One boron atom captured by a single vacancy in tantalum in #229 (B next to 9 Ta) was studied in r2SCAN+rVV10 on rescaled r2SCAN geometries (remark: not checked against measurements), where its ZPE-uncorrected E_bind(B_i–vacancy) with attraction taken as positive equals 1.28 eV and its zero-point-corrected vacancy binding energy E_bind of interstitial B (ZPE from r2SCAN, positive when binding is favorable) equals 1.36 eV.